Crystal; Case; Method; Remark; Result
bare, unpassivated (110) RuAl; F atom (bonded to Al of the surface) of reacted XeF2 (split into Xe (on Ru), F (on Al) and F (on Al and Ru)), coverage 1.00 per nm²; RPBE ΔSCF on r2SCAN+rVV10 geometries; "its lab check passed, but had no case like this; other products may be lower"; binding energy of the F 1s photoemission line (zero at the Fermi level, calibrated using one measured line) 684.03 eV
a-Al₂O₃ (7.2 OH/nm²); "F atom (bonded to C; one of 2 alike) of intact adsorbed CF2, coverage 0.90 per nm²"; HSE06 ΔSCF on r2SCAN+rVV10 geometries; "its lab check passed, but had no case like this; one small patch, and a learned potential made the glass; the surface is metastable, as it has a lower form; at best metastable, as a reacted form is lower; a bond of the surface opens"; F 1s binding energy (referenced to the vacuum level of the adsorbate-free surface, calibrated to one measured line) 690.93 eV
Si(100)-(2×1) with the dangling bond of every dimer atom saturated by one F; "F atom (bonded to Si of the surface; one of 2 alike) of reacted F2 (split into 2 × F (on Si)), coverage 0.85 per nm²"; r2SCAN ΔSCF on r2SCAN+rVV10 geometries; other products may be lower; F 1s binding energy (referenced to the vacuum level of the adsorbate-free surface, calibrated to one measured line) 692.10 eV
bare NiAl(110); F atom (bonded to 2 Al of the surface) of reacted ClF3 (split into Cl (on Al and Ni) and 3 × F (on Al)), coverage 1.08 per nm²; r2SCAN ΔSCF on r2SCAN+rVV10 geometries; "its lab check passed, but had no case like this; other products may be lower"; binding energy of the F 1s photoemission line (zero at the Fermi level, calibrated using one measured line) 685.33 eV